Simulation summary

Crystal; Symmetry; Case; Theory; Remark; Result
Ba2MgIn3; Cm; at 1.5 GPa; optB88-vdW; -; DOS within ~0.2 eV of E_F 0.571 states/eV per atom
Zr₄B₂TeSe; P6̄m2; using the Zr₄C₂TeSe cell parameters; WC; -; DOS within ~0.2 eV of E_F 0.513 states/eV per atom
Y₄Sc; I4/m; -; optPBE-vdW; -; DOS within ~0.2 eV of E_F 1.651 states/eV per atom
Zr₃ZnAl₂; P4/mmm; -; r2SCAN+rVV10+SOC; -; DOS within ~0.2 eV of E_F 0.817 states/eV per atom
VNi₂Sn; Fm3̄m; using the NbNi₂Sn cell parameters; HSE; -; "DOS within ~0.2 eV of E_F 0.505 states/eV per atom; near-E_F spin polarization 22.39 %; highest spin magnetic moment among all atomic sites 2.257 μ_B"
ScPt₂Zn; I4/mmm; -2.25% uniaxial deformation along [100], cell otherwise fixed; HISS; -; "DOS within ~0.2 eV of E_F 0.223 states/eV per atom; Fermi-surface average of v_F 9.596 10⁵ m/s; strain energy per atom 6.484 meV atom⁻¹; uniaxial stress (+ tensile, − compressive) -6.021 GPa"
PtCdAgZn; P4mm; -; HSE03+SOC; doubtful: it relaxed to a cell whose proportions differ from the given one's by over 8%; "DOS within ~0.2 eV of E_F 0.271 states/eV per atom; Fermi-surface average of v_F 9.821 10⁵ m/s"
Ta2WMoP4; P-6m2; -; vdW-DF2; -; DOS within ~0.2 eV of E_F 0.521 states/eV per atom
VTe₂; P6₃mc; -; DFT-LDA; -; "DOS within ~0.2 eV of E_F 0.869 states/eV per atom; highest spin magnetic moment among all atomic sites 0.000 μ_B; near-E_F spin polarization 15.01 %"
CaHfPt₂; P4/mmm; -; DFT-LDA; -; "DOS within ~0.2 eV of E_F 0.539 states/eV per atom; Fermi-surface average of v_F 5.544 10⁵ m/s"
NiAlGe; F4̄3m; -; r2SCAN+SOC; -; "DOS within ~0.2 eV of E_F 0.332 states/eV per atom; Fermi-surface average of v_F 9.140 10⁵ m/s"
Nb₃Sc₂Zn; P4/mmm; -; r2SCAN+SOC; -; DOS within ~0.2 eV of E_F 0.952 states/eV per atom
Nb3Ru; Pm-3n; -; WC; -; "DOS within ~0.2 eV of E_F 0.729 states/eV per atom; relative energy vs. the P4/mmm polymorph 6.47 meV atom⁻¹"
RhRu₃; P6₃/mmc; -; LDA (VWN); doubtful; DOS within ~0.2 eV of E_F 0.940 states/eV per atom
Ti₃S₃Se₂Te; R3; under uniaxial strain of +3.6% in the [0001] direction; MN15-L; -; DOS within ~0.2 eV of E_F 0.229 states/eV per atom
Ga₄NP₂Sb; R3m; using the Ga₄NP₂As cell parameters; DFT-LDA; -; DOS within ~0.2 eV of E_F 0.150 states/eV per atom